{"formula": "ZnTe:P (F-43m, N_P = 5.6×10²⁰ cm⁻³, 3.12% of Te sites)", "case": "non-SOC calculation, ordered array of charge-neutral dopants, undoped r2SCAN+rVV10 cell parameters", "xc": "LAK on r²SCAN geometries", "remark": "not checked against measurements", "L-valley energy relative to the conduction band minimum in the undoped host [eV]": 0.255, "change in L-valley energy upon doping, measured from the conduction band edge [eV]": 0.024}